First-principles data

Task: estimate the HSE06 on r2SCAN geometries result for an O atom (bonded to 2 In and 1 Ga; 3.33 Å from the defect) at interstitial H (charge +1; as a hydroxyl; nearest metals Zn at 2.4 Å, Zn at 2.5 Å, In at 2.6 Å, In at 2.8 Å and Ga at 3.3 Å) in a-InGaZnO4 model prepared by cooling at 3 K/ps (remark: such values missed their lab check; a learned potential made the glass).
Answer: ¹⁷O quadrupolar coupling constant C_Q 5.78 MHz